First-principles data

With r2SCAN, we obtain for NpGeAs (space group P21/m) a largest atom-resolved magnetic moment of 3.69 μ_B, a μ_0M_s of 0.66 T and a magnitude of the spin polarization at the Fermi level of 62 %. Calculations on (2/3 CH3 + 1/3 SiH3)/Si(111) (ε = −3%) with HSE06 yield a surface ionization potential of 4.26 eV. With PBE, we obtain for Y2Rh (space group I4/mcm) a formation energy of -0.60 eV per atom. Calculations on NaLaTi2O6 (space group P21/m) (compare: structure) with LDA against the same structure yield a ΔE (LDA) relative to the lower-lying structure reported for this attempt of 36 meV atom⁻¹. Calculations on CsCl-type LiMg with PBE yield a crystal density of 1.28 g/cc, an energy above the convex hull of competing phases of -13 meV atom⁻¹, an atomization energy per atom of 1.62 eV per atom and a N(EF) of 0.42 per eV per atom. Calculations on the PrCo2Ge2 (103) surface (space group I4/mmm) with r2SCAN (remark: on (103), nearest to Co) yield a CH4 dissociated-state energy with the fragments next to each other (r2SCAN meta-GGA) of 0.97 eV. Calculations on Pa3Al (space group I4/mmm) with r2SCAN+rVV10 yield a V/N of 22.4 A^3/atom. Calculations on Cs2Al2O(PO4)2 (space group P-1) with r2SCAN yield a depth of the hole polaron level of 2.65 eV and a hole self-trapping energy of 1.16 eV. Calculations on LiBaSb (space group P63/mmc) with r2SCAN+rVV10 yield a magnetization M of 0.00 μ_B/atom. Calculations on PbAl2S4 (space group Cccm) with r2SCAN yield a particle elongation (Gibbs–Wulff construction) of 2.65, a flatness of the minimum-surface-energy crystal shape of 1, a proportion of the equilibrium particle surface occupied by the dominant facet type of 56 %, an area-weighted mean surface energy from the Wulff construction of 0.28 J m-2, a formation energy at a particle size of 5 nm of -1.063 eV per atom and a Wulff shape sphericity Ψ of 0.81. With PBE, we obtain for the Ba2Pt (10-10) surface (space group P63/mmc) (remark: perhaps lowered by a distortion) a specific surface energy of 0.10 J m-2. Calculations on the (111) surface of SrRu3C (space group Pm-3m) with r2SCAN yield a specific surface energy of 1.17 J m-2. Calculations on BaAgScTe3 (space group Pnma) with HSE06 yield a calculated direct band gap of 1.06 eV. With r2SCAN, we obtain for NiP2 (space group Pnnm) (spin-paired calculation) a crystal density of 4.87 g/cc, an atomization energy per atom of 4.24 eV per atom and a N(EF) of 0.187 per eV per atom. Measurements on NiP2 (C2/c) find a density of 4.62 g/cm³. With PBEsol, we obtain for 10 µm of 3C-BP, doped to 4e16 cm⁻³ a mixing enthalpy ΔH_mix relative to the binaries of 0.0 meV atom⁻¹. Calculations on Si: the Si(001) surface with 4 Ge added, structure 98ad65 with r2SCAN yield a ΔE vs. initial structure of -2.66 eV.